crystal	space group	system	functional	configuration-coordinate difference ΔQ between the q = +1 and q = 0 equilibrium geometries [amu^½ Å]	maximum atomic displacement between charge states +1 and 0 [angstrom]
4H-SiC	P6₃mc, No. 186	substitutional fluorine on the carbon site paired with a carbon vacancy (FC–VC), on two quasi-cubic C lattice sites, total spin moment 0 μB in the +1 charge state and 1 μB in the 0 charge state, a metastable rather than ground state in the +1 charge state	DD-r2SCAN	3.45	0.68